Computed values

C13H15FO2 (P-1) / r²SCAN+rVV10 / calculated energy band gap 4.73 eV
C12H8B2Br2O2 (P2_1/c) / r²SCAN+rVV10 / O 2p electron count per atom (filled states) 4.9 / O 2p-band center vs. VBM (occupied states) -4.44 eV / Br 4p electron count per atom (filled states) 5.0 / Br 4p-band center vs. VBM (occupied states) -2.33 eV
intermetallic ZrTi5Fe6 (Cmmm) / r2SCAN / formation energy -0.16 eV per atom
intermetallic Sr5Pt2Ag2 (Cmce) / r2SCAN / average Sr Bader charge 1.29 e / average Pt Bader charge -1.84 e / average Ag Bader charge -1.38 e
intermetallic HfZr5Zn6 (Cmmm) / r2SCAN / CIE L* 80 / CIE 1976 a* coordinate -2 / CIELAB b* 4 / CIELAB chroma C* 4
Cs2MoI2Cl4 (I4/mmm) / r²SCAN+U+rVV10 / electron effective mass 6.10 m₀
manganese hafnium tantalum oxide MnHfTaO6 (P4_2nm) / HSE06 / highest Mn on-site moment magnitude within atom-centered spheres 3.40 μ_B
CrPaGe2O8 (I-4m2) / r²SCAN+U / mean Bader basin volume V_Bader of Cr 8.4 Å3 / mean Bader basin volume V_Bader of Pa 14.2 Å3 / mean Bader basin volume V_Bader of Ge 8.0 Å3 / mean Bader basin volume V_Bader of O 13.4 Å3
intermetallic Sc2Rh3Pd3 (Pmmm) / r2SCAN / average volume per atom 15.2 Å^3/atom
intermetallic Mg2Cu2Ga3 (C2/m) / r2SCAN / optical dielectric constant (real part, 633 nm) -14 / dielectric loss factor ε″ at 633 nm wavelength 29
calcium selenide Ca6Se5 (C2/m) / r²SCAN+rVV10 / E(VB) − E(VB−1) 2.59 eV
potassium actinium cadmium oxide K3Ac2CdO6 (C2/m) / r2SCAN / Ac magnetic moment 0.03 μ_B
La3(SeO3)4F (P6_3mc) / r2SCAN / electron effective mass 2.40 m₀
titanium tin carbide Ti5Sn2C3 (R-3m) / r2SCAN / average volume per atom 13.9 Å^3/atom
CsCr3O8 (Pnma) / r²SCAN+U / electron effective mass m_e* along the b direction 2.3 m₀
CuCd2GaSe4 (I-42m) / r²SCAN+rVV10 / shear modulus G 20.3 GPa / Young's modulus E 55.0 GPa / Poisson coefficient 0.35 / mass per unit volume 5.64 g cm⁻³ / bulk modulus (K) 61.7 GPa / universal elastic anisotropy (A_U) 0.88
SnWO4 (P21/c) / r2SCAN / E_hull 26 meV/atom / E_coh 5.76 eV per atom / mass per unit volume 6.94 g cm⁻³ / ΔE_f with SOC -1.984 eV per atom [experiment: SnWO4 (phase not stated): formation enthalpy = -1163 kJ/mol (298 K)]
francium platinum oxide Fr3Pt2O4 (Cmcm) / r2SCAN / splitting between the top valence band and the next same-spin band 0.00 eV
lithium rhodium fluoride LiRhF6 (R-3) / r2SCAN / 15 component of the elastic stiffness tensor in Voigt notation -1.0 GPa
CdZnTeSe (R3m) / r²SCAN+rVV10 / average Cd Bader charge 0.62 e / average Zn Bader charge 0.80 e / average Te Bader charge -0.60 e / average Se Bader charge -0.82 e
tungsten molybdenum carbide WMoC (P2_1/c) / r2SCAN / mean Bader basin volume V_Bader of W 14.4 Å3 / mean Bader basin volume V_Bader of Mo 13.7 Å3 / mean Bader basin volume V_Bader of C 9.2 Å3
intermetallic Sr4PdIn3 (Pmm2) / r2SCAN / shear modulus G 14.8 GPa / Young's modulus E 38.1 GPa / Poisson coefficient 0.29 / mass per unit volume 4.89 g cm⁻³ / bulk modulus (K) 28.9 GPa / universal elastic anisotropy (A_U) 0.71
strontium titanium oxide Sr3TiO5 (I4/mcm) / r2SCAN / conduction-band effective mass parallel to the ab plane 1.8 m₀ / electron mass parallel to the c-axis 1.0 m₀
calcium platinum antimonide CaPt4Sb2 (P4_2/mnm) / r2SCAN / Ca-3d N(E_F) per eV per Ca atom 0.31 / Pt-5d N(E_F) per eV per Pt atom 0.36 / Sb-5s N(E_F) per eV per Sb atom 0.037 / Sb-5p N(E_F) per eV per Sb atom 0.44
strontium chromium nickel arsenide SrCrNiAs2 (I-4m2) / r2SCAN / bulk modulus K 68 GPa
Y2NiRh (P21/m) / r2SCAN / volume-normalised absorption cross-section of a small spherical particle in water over 400–700 nm 15 μm²/μm³ / volume-normalised absorption cross-section of a small spherical particle in water over 700–1350 nm 4.3 μm²/μm³
intermetallic Sc5NbRu6 (Immm) / r2SCAN / Sc 3d electron count per atom (filled states) 1.8 / occupied Sc 3d band center relative to the Fermi level -1.88 eV / Nb 4d electron count per atom (filled states) 4.0 / occupied Nb 4d band center relative to the Fermi level -2.72 eV / Ru 4d electron count per atom (filled states) 7.5 / occupied Ru 4d band center relative to the Fermi level -1.89 eV
Ag3InCl6 (P21/c) / r2SCAN / mean Bader basin volume V_Bader of Ag 20.1 Å3 / mean Bader basin volume V_Bader of In 13.7 Å3 / mean Bader basin volume V_Bader of Cl 26.2 Å3
intermetallic TiMoIr6 (P4/mmm) / r2SCAN / optical dielectric constant (real part, 633 nm) 6.8 / dielectric loss factor ε″ at 633 nm wavelength 49
actinium magnesium lead iodide AcMgPbI (R-3m) / HSE06 / calculated energy band gap 0.97 eV
Sr2CaTeO6 (Fm-3m) / r2SCAN / formation energy -2.57 eV per atom
cobalt platinum sulfide Co2PtS4 (Fd-3m) / r2SCAN / shortest Co–S bond length 2.25 Å / shortest Pt–S bond length 2.29 Å